Computed values

RPBE on r2SCAN+rVV10 geometries predicts that a shorted capacitor of wurtzite Al0.67Sc0.33N (0001) between Ti-ended TiN(111) electrodes (8 cation planes thick, ordered alloy with zigzag chains of the rarer cation, rock-salt TiN strained to fit the film, abrupt single-domain model, with Ta in place of the metal of the electrode's first plane at its top interface, polarized toward the top interface) (remark: the same calculation in HSE06 missed its lab check; the electrode is strained by up to 5.6%) has an electron barrier (interface that the polarization points away from) of 0.59 eV, an electron barrier (interface that the polarization points toward) of 1.43 eV, a hole barrier (interface that the polarization points away from) of 2.44 eV and a hole barrier (interface that the polarization points toward) of 1.60 eV.
r2SCAN + one-dimensional multiphonon theory with HSE06 coupling gives C on Si's site next to Hf on Si's site in β-Si3N4 in P63/m (net spin 0 μB at charge 0 and 1 μB at charge -1) (remark: other routes probably dominate; such values missed their lab check badly, and real capture can be far faster) a direct multiphonon capture cross-section at 300 K (hole capture at charge -1) of 2.6e-23 cm².
r2SCAN+rVV10 predicts that a freestanding (101)-oriented tetragonal ZrO2 (P42/nmc) thin film with a thickness of 6 cation layers (bare, 1 Al_Zr + 1 F_O per 45 Å² cell in the first subsurface cation layer, hkl on a = 3.6, b = 3.6, c = 5.2 Å) (remark: this method missed its lab check) has a segregation energy from the film's middle (negative if favorable) of -0.258 eV per Al.
HISS gives nitrogen-site oxygen (ON) in hexagonal boron nitride (N↑ − N↓ equivalent to 0 μB at q = +1 and 1 μB at q = 0) a mass-weighted displacement ΔQ between the charge states (+1/0) of 2.05 amu^½ Å and a largest displacement of an atom between the charge states (+1/0) of 0.36 Å.
DFT-r2SCAN gives antisite arsenic on the gallium sublattice neighboring gallium-site boron (AsGa–BGa) in zincblende gallium arsenide in F-43m (charge +1, Cs symmetry, atom: the defect's B, with 4 As as neighbours) an on-site force constant (stiffest axis, with all other atoms held) of 9.54 eV/Å², an on-site force constant (middle axis, with all other atoms held) of 9.40 eV/Å² and an on-site force constant (softest axis, with all other atoms held) of 9.10 eV/Å².
r2SCAN+rVV10 on rescaled PBEsol geometries predicts that a (20-21)-oriented surface of hexagonal cobalt (Co) in P63/mmc (unreconstructed stepped surface, (10-11) terraces with closely spaced top two planes, PBEsol minimum-energy edge termination with 8-fold coordinated Co as its least coordinated atom) (remark: not checked against measurements) has a work function of 4.82 eV. Experiment gives Co (phase not stated) a work function of 5 eV (typical literature value).
LAK on r2SCAN geometries predicts that an O atom (bonded to 1 Ga and 2 Zn; 2.69 Å from the defect) at an O vacancy (charge 0; the missing O was bonded to 1 Ga and 3 Zn; nearest metals Zn at 1.4 Å, Ga at 1.7 Å, Zn at 1.9 Å, Zn at 2.4 Å and Zn at 3.4 Å) in a-GaZnO (Ga:Zn = 1:2) (remark: such values missed their lab check; a learned potential made the glass) has a quadrupole coupling C_Q of ¹⁷O of 3.78 MHz.
TASK on r2SCAN geometries gives the F-43m phase of ZnTe with Sb-for-Te substitution at 6.25% of the Te positions (doping level 1.1×10²¹ cm⁻³) (neutral dopants in a periodic supercell, lattice constants fixed at the undoped r2SCAN+rVV10 values, without SOC) (remark: not checked against measurements) a dopant scattering potential for holes (rms matrix element times cell volume, between states 0.73 Å⁻¹ apart and 0.23 eV from the band edge) of 160 eV Å³.
DFT-PBEsol gives As replacing Si at the (211) twin in C11b-structured MoSi2 (A = 0.85 nm² per solute) (remark: not checked against measurements) a segregation energy from a substitutional site in bulk MoSi2 (negative if bound) (most stable site) of -0.45 eV.
DFT-r2SCAN gives an H atom (neighbours Ga at 1.58 Å (which has 3 O); nearest O at 2.69 and 2.90 Å) at an O vacancy holding one H (charge 0; as H on metal; the missing O was bonded to 1 In and 2 Ga; nearest metals Ga at 1.7 Å, In at 2.1 Å, Ga at 2.4 Å, In at 3.0 Å and Ga at 3.6 Å) in a-InGaO (In:Ga = 1:2) (remark: not checked against measurements; a learned potential made the glass; it may ionize in a larger cell; this form is never the stable one in HSE06) an isotropic ¹H hyperfine coupling of 71.7 MHz, a principal ¹H hyperfine value (smallest in size) of 67.1 MHz, a principal ¹H hyperfine value (middle in size) of 69.2 MHz and a principal ¹H hyperfine value (largest in size) of 78.7 MHz.
RPBE on r2SCAN geometries gives Re migration by the vacancy mechanism in Ta2C in P-3m1 (on Ta's site, paired with a vacancy of Ta) (remark: not checked against measurements; a structure wasn't relaxed in its final electronic state) a solute-vacancy binding energy (positive if they attract) of 0.22 eV.
DFT-r2SCAN predicts that an O atom (bonded to 1 Ga and 3 Zn; 2.70 Å from the defect) at interstitial H (charge -1; as a hydroxyl; nearest metals Zn at 2.4 Å, Zn at 2.5 Å, Zn at 2.5 Å, Zn at 2.6 Å and Ga at 2.8 Å) in a-GaZnO (Ga:Zn = 1:5) (remark: such values missed their lab check; a learned potential made the glass; metals trap two of the electrons, and in HSE06 such forms are almost never as stable as charge +1; includes a lasting rearrangement of the glass) has a quadrupole coupling C_Q of ¹⁷O of 3.22 MHz and a field-gradient asymmetry η of 0.55.
DFT-r2SCAN predicts that NbAl3 in I4/mmm (D022 structure, under a constant hydrostatic tension of 2 GPa, in tension along [100], other stresses relaxed, stress and strain counted from the hydrostatic state) (remark: past the first instability in r2SCAN) has a strain enthalpy (at 15% tensile strain) of 199.9 meV/atom, a strain enthalpy (at 15.7% tensile strain) of 215.8 meV/atom, a strain enthalpy (at 16.2% tensile strain) of 227.9 meV/atom, a strain enthalpy (at 16.9% tensile strain) of 241.7 meV/atom and a strain enthalpy (at 17.5% tensile strain) of 254.2 meV/atom.
B2GP-PLYP-D3(BJ)//ωB97X-D3(BJ) gives the gas-phase dissociative ionization e⁻ + Pt(CO)2(NMe3) → Pt(CO)(NMe3) + CO⁺ + 2 e⁻ (remark: not checked against measurements) a thermochemical threshold energy at 0 K of 14.69 eV.
r2SCAN+rVV10 predicts that the reaction Si-O + H2 → Si-H + H-O of one molecule with one Si-O bond in Si44O66 model of amorphous SiOₓ with x = 1.5 (one site chosen for a low TS energy: bond length 1.66 Å, Si under attack bound to 3 O and 1 Si, departing O bound to 2 Si, ∠Si–O–Si = 121°) (remark: the glass is a bond-switching model) has a zero-point correction to the energy of the molecule beside the bond before it reacts (relative to the free gas and the empty glass) of 0.07 eV, a zero-point correction to the transition-state energy (relative to the free gas and the empty glass) of 0.08 eV and a zero-point correction to the reaction energy (from the free gas and the empty glass) of 0.23 eV.
DD-PBE0 on HSE06 geometries predicts that yttrium-site calcium neighboring yttrium-site germanium (CaY–GeY) in cubic yttria in Ia-3 (charge +2, spin 1, on the Y site with 6 O at a mean 2.28 Å and the Y site with 6 O at a mean 2.28 Å, about C1 symmetry, nucleus: Ca with 6 O at 2.30 to 2.68 Å, part of the defect, 2.38 Å from the atom with the most spin) (remark: the isotropic part lacks core polarization) has an isotropic ⁴³Ca hyperfine coupling a of 1.35 MHz and an axial ⁴³Ca hyperfine coupling b (A∥ = a + 2b) of -0.04 MHz.
r2SCAN+rVV10 gives the etch step *InCl + Cl2(g) → *InCl-Cl + Cl (on 1 As), where Cl is shared with In (Cl2 splitting its Cl-Cl bond; once the site has reacted with 1 Cl2) on clean InAs(110) surface (1.57 nm² surface cell) (remark: not checked against measurements; other bonds change too) an energy of the same dissociation (from the separated reactants to its lowest product found, which may be bonded otherwise than in the equation) of -2.71 eV.
rev-vdW-DF2 on r2SCAN+rVV10 geometries predicts that one HF molecule in amorphous As2Se3 (remark: not checked against measurements; a learned potential made the glass; in some cells a lower path may be missing, or the gas only turns or shifts at the saddle) has a barrier to permeation (highest point of the easiest path through the glass, relative to the free gas, median over 5 cells) of 0.22 eV and a barrier to diffusion (highest point of the easiest path through the glass, relative to the lowest site, median over 5 cells) of 0.66 eV.
DFT-r2SCAN gives an O atom (bonded to 1 In, 2 Ga and 1 Zn; 3.31 Å from the defect) at an O vacancy (charge 0; the missing O was bonded to 1 In, 1 Ga and 1 Zn; nearest metals Ga at 1.5 Å, In at 1.8 Å, Zn at 2.5 Å, Ga at 3.3 Å and Ga at 3.5 Å) in amorphous oxide with a metal composition of In:Ga:Zn = 1:4:1 (remark: such values missed their lab check; a learned potential made the glass) a quadrupole coupling C_Q of ¹⁷O of 1.78 MHz and a field-gradient asymmetry η of 0.72.
r2SCAN-D4//ωB97X-D3(BJ) predicts that the exit-channel complex of the gas-phase TaHF4 + AlH3 → TaH2F3 + AlH2F ligand exchange (spin multiplicity 1) (remark: not checked against measurements) has an enthalpy at 298 K relative to the separated reactants of -138.0 kJ/mol.
r2SCAN with half a core hole gives an O atom (neighbours In at 2.08 Å (which has 6 O), In at 2.11 Å (6 O), In at 2.16 Å (5 O)) in a-InZnO (In:Zn = 1:1) (quenched structure 7, no defects, broadening of 1 eV, energy axis shifted so the ZnO peak matches experiment) (remark: such values missed their lab check; a learned potential made the glass) an onset of the O K-edge absorption (where the cross-section reaches 0.25 Mb) of 530.81 eV, a centroid of the O K-edge absorption (over 528 to 548 eV) of 538.11 eV, a peak energy of the O K-edge absorption (1st of 5 peaks) of 532.6 eV, a peak energy of the O K-edge absorption (2nd of 5 peaks) of 534.0 eV, a peak energy of the O K-edge absorption (3rd of 5 peaks) of 536.2 eV and a peak energy of the O K-edge absorption (4th of 5 peaks) of 539.3 eV.
ωB97M-V//PBE0-D3(BJ) gives the gas-phase reaction W(CO)5(NCMe) → W(CO)5 + MeCN (NCMe: acetonitrile) (remark: this method missed its lab check) a Gibbs energy of reaction at 700 K and 1 bar of 32 kJ/mol.
PBE0-D3(BJ)/SMD//B3LYP-D4 gives the Si(NH2)3-NH2 + H3PO4 reaction in water (Si–N bond breaking, silicon nitride cluster model) (1 M etchant, 2 more waters treated explicitly, associative channel) (remark: this method missed its lab check) a Gibbs energy of the reactant complex relative to the separated reactants (25 °C) of -35.6 kJ/mol, a Gibbs energy of the first transition state relative to the separated reactants (Si-O forms and H transfer, 25 °C) of -11.3 kJ/mol, a Gibbs energy of the intermediate relative to the separated reactants (adduct, 25 °C) of -94.8 kJ/mol, a Gibbs energy of the second transition state relative to the separated reactants (Si-N breaks, 25 °C) of -45.2 kJ/mol and a Gibbs energy of the product complex relative to the separated reactants (25 °C) of -137.4 kJ/mol.
DFT-r2SCAN predicts that titanium-site ruthenium (RuTi) in rutile (titanium dioxide) (N↑ − N↓ equivalent to 2 μB at q = +2 and 3 μB at q = +1) (remark: depends on the cell's size; such energies were too low in their lab check) has a vertical emission energy if radiative (electron capture at charge +2) of 1.46 eV.